Computed values

We ran PBEsol ΔSCF on r2SCAN+rVV10 geometries on an O atom (in CHMnO2; bonded to C and Mn) of the adsorbed product of the step O-Mn(EtCp)* + HCOOH → O-Mn(O2CH)* + EtCpH (earlier: Mn(EtCp)2 binds at O-H and loses EtCp as EtCpH) on α-cristobalite SiO2(101) surface with 4.9 single silanol groups per nm² (adsorbate coverage of 0.61 per nm²) (remark: not checked against measurements; the product may have lower forms) and found that its core-level O 1s binding-energy shift (relative to O bonded to C in gaseous HCOOH) is -0.88 eV.

We ran r2SCAN ΔSCF on r2SCAN+rVV10 geometries on a surface O atom (bonded to 2 La, and to W of the adsorbate; 0.2 Å above the adsorbate-free surface's top heavy atom) beside the adsorbed product of the step O-H* + WF6 → O-WF5* + HF on hydroxylated hexagonal La2O3(0001) surface at a coverage of 10.0 OH nm⁻² (adsorbate coverage of 0.83 per nm²) (remark: its lab check passed, but had no case like this; one of several forms of this termination; the surface is metastable, as it has a lower form; the substrate's O line converged slowly; the product may have lower forms; a little less sure, as it converged slowly) and found that its core-level O 1s binding-energy shift (relative to the substrate's own line) is 1.83 eV and its final-state (screening) part of the O 1s shift (relative to the substrate's own line) is 0.43 eV.

We ran PBEsol ΔSCF on HSE06 geometries on an O atom (bonded to 2 Si at 1.58 to 1.70 Å with an angle of 133°; 3.1 Å from the defect's centre; 2.8 Å into the amorphous SiO2 from the interface) at an O vacancy with added 2 F (charge -2; 0.2 Å into the amorphous SiO2 from the interface) in a stack of (001)-oriented monoclinic HfO2 on amorphous SiO2 (remark: atoms' shifts narrowly missed their lab check; one small model of the interface; atoms move off their sites) and found that its core-level O 1s binding-energy shift (relative to the same atom without the defect) is -2.57 eV, its initial-state part of the O 1s shift (relative to the same atom without the defect) is -2.36 eV and its final-state (screening) part of the O 1s shift (relative to the same atom without the defect) is -0.21 eV.

When an O atom (neighbours In at 2.04 Å (which has 5 O), In at 2.15 Å (6 O), In at 2.31 Å (6 O)) in amorphous In-Ga-O with In:Ga = 2:1 (pristine structure from quench run 3) is calculated with LAK ΔSCF on r2SCAN geometries (remark: not checked against measurements; a learned potential made the glass), the core-level O 1s binding-energy shift (relative to its element's mean in the defect-free film) is -0.45 eV.

When the O atom (of those within 4 Å) whose 1s level changes most at interstitial H (charge -1) in amorphous In-Ga-Zn oxide (In:Ga:Zn = 2:1:2) is calculated with HSE06 ΔSCF on r2SCAN geometries (remark: not checked against measurements; a learned potential made the glass; without the cell's charged background, about 0.2 eV higher per unit of positive charge; some sites aren't minima in HSE06; some sites include a lasting rearrangement of the glass; most sites probably have a lower form), the core-level O 1s binding-energy shift (relative to its element's mean in the defect-free film, mean over 28 sites) is -0.42 eV, the core-level O 1s binding-energy shift (relative to its element's mean in the defect-free film, lowest of 28 sites) is -0.88 eV, the core-level O 1s binding-energy shift (relative to its element's mean in the defect-free film, highest of 28 sites) is 0.89 eV, the core-level O 1s binding-energy shift (relative to its element's mean in the defect-free film, mean over the 3 sites where it's bonded to 2 In and 2 Zn) is -0.44 eV, the core-level O 1s binding-energy shift (relative to its element's mean in the defect-free film, mean over the 4 sites where it's bonded to 3 In) is -0.69 eV and the core-level O 1s binding-energy shift (relative to its element's mean in the defect-free film, mean over the 5 sites where it's bonded to 1 In, 1 Ga and 1 Zn) is -0.80 eV.

We ran HSE06 ΔSCF on an O atom (bonded to 4 Al at 1.83 to 1.98 Å; 2.4 Å from the defect's centre; 2.7 Å into the amorphous Al2O3 from the interface at the Ga face (0001) of Al0.25Ga0.75N) at an O vacancy with added F (charge +1; 0.8 Å into the amorphous Al2O3 from the interface at the Ga face (0001) of Al0.25Ga0.75N) in a stack of Al2O3 on Al0.25Ga0.75N(0001) (remark: atoms' shifts narrowly missed their lab check; one small model of the interface; the glass has partly ordered) and found that its core-level O 1s binding-energy shift (relative to the same atom without the defect) is 0.73 eV.

When an O atom (bonded to C, and to W of the surface) of intact adsorbed RuCpEt(CO)2 on pristine tungsten (110) substrate (adsorbate coverage of 0.88 per nm²) is calculated with PBEsol ΔSCF on r2SCAN+rVV10 geometries (remark: not checked against measurements), the core-level O 1s binding-energy shift (relative to O bonded to C in gaseous RuCpEt(CO)2, after adding the adsorbate-free surface's work function) is -2.82 eV.

When an O atom (neighbours Ga at 1.90 Å (which has 4 O), Zn at 2.04 Å (4 O), Zn at 2.19 Å (4 O), In at 2.21 Å (5 O); 2.19 Å from the defect) at an O vacancy (charge 0; the missing O was bonded to 3 In and 1 Zn; nearest metals In at 2.2 Å, In at 2.3 Å, Zn at 2.4 Å, Zn at 3.2 Å and Zn at 3.2 Å) in amorphous indium gallium zinc oxide with an atomic ratio of In:Ga:Zn = 2:1:3 is calculated with r2SCAN ΔSCF (remark: not checked against measurements; a learned potential made the glass; it may ionize in a larger cell; includes a lasting rearrangement of the glass), the core-level O 1s binding-energy shift (relative to its element's mean in the defect-free film) is 0.48 eV.

When a hydroxyl's O at interstitial H (charge +1) in amorphous In-Ga-Zn oxide (In:Ga:Zn = 4:1:1) is calculated with LAK ΔSCF on r2SCAN geometries (remark: a learned potential made the glass; without the cell's charged background, about 0.2 eV higher per unit of positive charge; some sites aren't minima in HSE06; some sites include a lasting rearrangement of the glass), the core-level O 1s binding-energy shift (relative to its element's mean in the defect-free film, mean over the 11 sites where it's bonded to 3 In) is 1.80 eV.

When an O atom (bonded to 2 In at 2.15 to 2.17 Å and 2 Hf at 2.22 to 2.33 Å; 4.5 Å from the defect's centre; 0.8 Å into the amorphous In3GaZn2O8 from the interface) at an O vacancy (charge +2; 0.1 Å into the amorphous HfO2 from the interface) in a stack of all-amorphous HfO2-on-In3GaZn2O8 stack is calculated with PBEsol ΔSCF on HSE06 geometries (remark: atoms' shifts narrowly missed their lab check; one small model of the interface; includes a wider rearrangement of the stack; atoms move off their sites), the core-level O 1s binding-energy shift (relative to the mean line inside the amorphous In3GaZn2O8 without the defect) is 0.20 eV, the initial-state part of the O 1s shift (relative to the mean line inside the amorphous In3GaZn2O8 without the defect) is 0.30 eV and the final-state (screening) part of the O 1s shift (relative to the mean line inside the amorphous In3GaZn2O8 without the defect) is -0.10 eV.

When an O atom (neighbours Zn at 1.94 Å (which has 4 O), Zn at 1.95 Å (5 O), In at 2.08 Å (6 O), In at 2.45 Å (6 O)) in amorphous In-Ga-Zn oxide (In:Ga:Zn = 3:1:1) (defect-free, quenched sample 6) is calculated with LAK ΔSCF on r2SCAN geometries (remark: not checked against measurements; a learned potential made the glass), the core-level O 1s binding-energy shift (relative to its element's mean in the defect-free film) is -0.39 eV.

When an O atom (bonded to 1 Si at 1.62 Å, 1 Zr at 2.17 Å and 1 Hf at 2.45 Å; 2.9 Å from the defect's centre; 0.2 Å into the amorphous SiO2 from the interface) at an O vacancy with added Cl (charge +1; 0.6 Å into the orthorhombic Hf0.5Zr0.5O2 from the interface) in a stack of o-Hf0.5Zr0.5O2(100) on a-SiO2 is calculated with r2SCAN ΔSCF on HSE06 geometries (remark: atoms' shifts narrowly missed their lab check; one small model of the interface; the alloy is an ordered stand-in), the core-level O 1s binding-energy shift (relative to the same atom without the defect) is 0.08 eV.

When an O atom (neighbours Ga at 1.85 Å (which has 4 O), Ga at 1.89 Å (4 O), Ga at 2.07 Å (5 O); 2.68 Å from the defect) at interstitial H (charge -1; as H on metal; nearest metals Ga at 1.6 Å, Ga at 2.3 Å, Ga at 3.0 Å, Ga at 3.1 Å and Ga at 3.2 Å) in amorphous Ga2O3 is calculated with r2SCAN ΔSCF (remark: not checked against measurements; a learned potential made the glass; usually not the lowest form at this charge; without the cell's charged background, about 0.2 eV higher per unit of positive charge), the core-level O 1s binding-energy shift (relative to its element's mean in the defect-free film) is -0.30 eV.

We ran LAK ΔSCF on r2SCAN geometries on an O atom (of a hydroxyl; neighbours Zn at 2.06 Å (which has 4 O), In at 2.19 Å (6 O); H at 0.995 Å; 1.0 Å from the defect) at interstitial H (charge -1; as a hydroxyl; nearest metals Zn at 2.4 Å, In at 2.8 Å, In at 2.9 Å, In at 3.0 Å and In at 3.1 Å) in amorphous In-Zn oxide (In:Zn = 2:1) (remark: a learned potential made the glass; metals trap two of the electrons, and in HSE06 such forms are almost never as stable as charge +1; without the cell's charged background, about 0.2 eV higher per unit of positive charge) and found that its core-level O 1s binding-energy shift (relative to its element's mean in the defect-free film) is 1.28 eV.

We ran HSE06 ΔSCF on r2SCAN geometries on Ti on Hf's site next to Y on Hf's site in monoclinic HfO2 (P21/c) (charge -1, atom: O with 1 Ti at 1.82 Å, 1 Hf at 2.15 Å and 1 Y at 2.24 Å, 1.8 Å from the defect) (remark: such values missed their lab check) and found that its core-level O 1s binding-energy shift (relative to the same site in the perfect crystal) is -0.18 eV and its core-level O 1s binding-energy shift (relative to the mean over O's sites in the perfect crystal) is -0.44 eV.

We ran LAK ΔSCF on r2SCAN geometries on an O atom (neighbours Zn at 1.90 Å (which has 4 O), Zn at 1.93 Å (4 O), Zn at 1.97 Å (3 O), In at 2.22 Å (6 O); 3.11 Å from the defect) at interstitial H (charge -1; as H on metal; nearest metals Zn at 1.6 Å, In at 1.9 Å, Zn at 2.2 Å, Zn at 3.1 Å and In at 3.2 Å) in amorphous In-Zn-O with In:Zn = 1:5 (remark: not checked against measurements; a learned potential made the glass; usually not the lowest form at this charge; includes a lasting rearrangement of the glass; without the cell's charged background, about 0.2 eV higher per unit of positive charge) and found that its core-level O 1s binding-energy shift (relative to its element's mean in the defect-free film) is 0.24 eV.

When an O atom (of a hydroxyl; neighbours Ga at 1.92 Å (which has 4 O), Ga at 1.95 Å (4 O); H at 0.974 Å; 0.97 Å from the defect) at an O vacancy holding two H (charge +2; as one H on metal and a hydroxyl; the missing O was bonded to 2 Ga and 1 Zn; nearest metals Ga at 1.9 Å, Ga at 1.9 Å, Ga at 3.5 Å, Zn at 3.8 Å and Ga at 3.8 Å) in amorphous Ga-Zn-O with Ga:Zn = 1:1 is calculated with HSE06 ΔSCF on r2SCAN geometries (remark: a learned potential made the glass; includes a lasting rearrangement of the glass; without the cell's charged background, about 0.2 eV higher per unit of positive charge), the core-level O 1s binding-energy shift (relative to its element's mean in the defect-free film) is 1.94 eV.

We ran LAK ΔSCF on r2SCAN geometries on an O atom (neighbours Zn at 1.84 Å (which has 4 O), Zn at 1.88 Å (4 O), Zn at 1.89 Å (4 O); 3.08 Å from the defect) at an O vacancy holding two H (charge 0; as two H on metals; the missing O was bonded to 4 Zn; nearest metals Zn at 2.0 Å, Zn at 2.1 Å, Zn at 2.4 Å, Zn at 2.8 Å and Zn at 2.9 Å) in amorphous Ga-Zn-O with Ga:Zn = 1:5 (remark: not checked against measurements; a learned potential made the glass; includes a lasting rearrangement of the glass) and found that its core-level O 1s binding-energy shift (relative to its element's mean in the defect-free film) is -0.84 eV.

We ran LAK ΔSCF on r2SCAN geometries on an O atom (neighbours Ga at 1.89 Å (which has 4 O), Ga at 1.90 Å (4 O), Ga at 2.00 Å (5 O)) in amorphous Ga-Zn oxide (Ga:Zn = 2:1) (defect-free, quenched sample 7) (remark: not checked against measurements; a learned potential made the glass) and found that its core-level O 1s binding-energy shift (relative to its element's mean in the defect-free film) is 0.75 eV.

When an O atom (bonded to 3 Al at 1.79 to 1.91 Å; 2.5 Å from the defect's centre; 2.8 Å into the amorphous Al2O3 from the interface) at an O vacancy (charge 0; 3.1 Å into the amorphous Al2O3 from the interface) in a stack of all-amorphous HfO2-on-Al2O3 stack is calculated with HSE06 ΔSCF (remark: atoms' shifts narrowly missed their lab check; one small model of the interface), the core-level O 1s binding-energy shift (relative to the mean line inside the amorphous Al2O3 without the defect) is -0.13 eV.

We ran r2SCAN ΔSCF on an O atom (bonded to 1 Ti at 1.91 Å and 2 Zr at 2.01 to 2.13 Å; 2.5 Å from the defect's centre; 1.9 Å into the orthorhombic Hf0.5Zr0.5O2 from the electrode's outer plane that the polarization points away from) at interstitial O (1.5 Å into the orthorhombic Hf0.5Zr0.5O2 from the electrode's outer plane that the polarization points away from) in a stack of o-phase Hf0.5Zr0.5O2 MIM stack (TiN(111) electrodes, O excess of 5.6 atoms nm⁻²) (remark: atoms' shifts narrowly missed their lab check; one small model of the interface; the oxide has a head-to-head domain wall; includes a wider rearrangement of the stack; atoms move off their sites; the shift's zero is unsure by a few tenths of an eV) and found that its core-level O 1s binding-energy shift (relative to the mean line 3 to 5.5 Å from the metal in the orthorhombic Hf0.5Zr0.5O2 without the defect) is -1.61 eV.

We ran r2SCAN ΔSCF on HSE06 geometries on an O atom (bonded to 2 Si at 1.60 to 1.66 Å with an angle of 134°; 3.4 Å from the defect's centre; 1.5 Å into the amorphous SiO2 from the interface) at a Ge dangling bond (backed by two Ge and one Si) (charge -1; 0.3 Å into the Si0.25Ge0.75 from the interface) in a stack of SiO2/relaxed Si0.25Ge0.75(001) (remark: atoms' shifts narrowly missed their lab check; one small model of the interface; the alloy is an ordered stand-in) and found that its core-level O 1s binding-energy shift (relative to the mean line inside the amorphous SiO2 without the defect) is -1.49 eV.

When an O atom (neighbours Ga at 1.84 Å (which has 4 O), Ga at 1.88 Å (4 O), In at 2.15 Å (6 O)) in amorphous indium gallium zinc oxide with an atomic ratio of In:Ga:Zn = 1:4:1 (pristine structure from quench run 8) is calculated with r2SCAN ΔSCF (remark: not checked against measurements; a learned potential made the glass), the core-level O 1s binding-energy shift (relative to its element's mean in the defect-free film) is -0.15 eV.

We ran PBEsol ΔSCF on HSE06 geometries on an O atom (bonded to 2 Si at 1.64 to 1.68 Å with an angle of 135°; 3.0 Å from the defect's centre; 0.4 Å into the Si from the interface) at a Si vacancy (charge -1; spin moment 1 μB; 2.1 Å into the Si from the interface) in a stack of SiO2/Si(001) under 1.5% biaxial compressive strain (remark: atoms' shifts narrowly missed their lab check; one small model of the interface; the mean of any spin-split line; includes this model's interface dipole) and found that its core-level O 1s binding-energy shift (relative to the mean line inside the amorphous SiO2 without the defect) is -2.10 eV.